- CH3C(CH2)N on Al/Cu-terminated η2-CuAl(001) (axis setting b < c < a): rev-vdW-DF2 shortest bond from adsorbate C to surface Al 2.13 Å, shortest bond from adsorbate N to surface Al 1.96 Å, C-H bond length within the adsorbate 1.10 Å, longest C-C bond length within the adsorbate 1.51 Å, C-N bond length within the adsorbate 1.32 Å